Calculated properties

PET-MAD-S 1.6 (machine-learned potential) run on indium nitride InN, (10-10)-oriented surface, 6.2 Å film finished: surface energy σ = 1.3 J m-2
DFT (PBE) run on aluminum gallium phosphide Al3GaP4 (space group Cm, #8), (010)-oriented surface, 3.9 Å film (remark: doubtful: it includes the strain energy of another functional's geometry) finished: surface energy σ = 0.7 J m-2
DFT (r2SCAN) run on Ta-W compound TaW2 (space group Fmmm, #69), (001)-oriented surface, 20.4 Å film (remark: doubtful: it includes the strain energy of another functional's geometry) finished: surface energy σ = 3.5 J m-2
PET-OMAD-S (machine-learned potential) run on gallium aluminum nitride GaAlN2 (space group P3m1, #156), (11-20)-oriented surface, 6.3 Å film finished: surface energy σ = 2.1 J m-2